First-principles data

According to r2SCAN meta-GGA, a single N-for-O substitution in a low-density model of amorphous InGaZnO4 at 5.24 g/cm³ (site: O, original bonds: O–Ga 1.84 Å, O–Ga 1.84 Å, O–Zn 2.04 Å) (remark: a learned potential made the glass; not checked against measurements, and a related check on crystals missed; one site in one model) has a charge-state transition level (+/-) referenced to the VBM of 0.80 eV.
At the transition-state theory on rev-vdW-DF2//r2SCAN+rVV10 level, the reaction Ru(C6H6)(chd) → C12H13Ru* + H* (by C-H scission; Ru(C6H6)(chd) = (benzene)(1,3-cyclohexadiene)ruthenium) at a full inhibitor layer of bis(dimethylamino)dimethylsilane (bound by SiMe2(NMe2)2 → SiC6H17N2* + ½ H2; 1.9 per nm²) on bare Ru(0001) (1.57 nm² cell, gas at 10 Pa) (remark: not checked against measurements; an unconfirmed saddle; assumes that the H is carried off; the inhibitors move aside, over an unknown barrier; with estimated vibrations) shows a log10 of the net rate per site in s⁻¹ at 150 °C, ignoring competing reactions of -3.9, a log10 of the net rate per site in s⁻¹ at 250 °C, ignoring competing reactions of -3.4 and a log10 of the net rate per site in s⁻¹ at 350 °C, ignoring competing reactions of -3.0.
According to r2SCAN+rVV10, a free-standing (111) film of 5 cation layers cut from cubic P-43m HfO2 (at +3% biaxial strain, bare, held to its symmetry) (remark: not checked against measurements; keeps its phase only while its symmetry is held) has an E_surf (mean of both faces, relative to the equally strained crystal) of 1.73 J/m^2, a ΔE vs. unstrained bulk m-phase (P21/c) of 710.1 meV per cation, a ΔE above the lowest-energy configuration found for the same film of 82 meV per cation and a difference in vacuum energy level, positively poled face minus negatively poled face of 0.04 eV.
At the PBEsol ΔSCF on r2SCAN+rVV10 geometries level, an N atom (bonded to 3 C; one of 2 alike) of intact adsorbed 1,3-dimethylimidazol-2-ylidene on amorphous SiO2 with 4.1 OH groups/nm² (coverage 0.69 × 10¹⁴ cm⁻²) (remark: its lab check passed, but had no case like this; one small patch, and a learned potential made the glass; the surface is metastable, as it has a lower form; at best metastable, as a reacted form is lower) shows a N 1s BE (vs. E_vac of the adsorbate-free surface, one-point calibration to experiment) of 407.27 eV.
According to DFT (PBEsol), 2-atom Ag cluster on the clean buckled-dimer Si(100)-p(2×2) surface (lowest-energy isomer identified, without surface reaction) (remark: the same calculation in r2SCAN+rVV10 missed its lab check; may include a change of the surface itself) has an average adatom–adatom binding energy per atom of the cluster, isolated-adatom reference (positive = attractive) of 0.09 eV, an energy to remove one atom from the cluster as an isolated adatom of 0.19 eV, an energy per metal atom referenced to the bulk phase of the metal of 0.38 eV and an average binding energy per atom of the supported cluster, free-atom reference (positive = bound) of 2.70 eV.
According to optB88-vdW//rev-vdW-DF2, the reaction Mo(acac)3(g) + 9/2 O2(g) → Mo(s) + 15 CO(g) + 21/2 H2(g) (acac: acetylacetonate) (remark: this method missed its lab check, putting depositions too far uphill) has a ΔE_elec of reaction of 3.16 eV, a Gibbs free energy change at 200 °C for gaseous reactants and products each at 1 bar of -13.43 eV, a Gibbs free energy change at 300 °C for gaseous reactants and products each at 1 bar of -16.29 eV and a Gibbs free energy change at 400 °C for gaseous reactants and products each at 1 bar of -19.15 eV.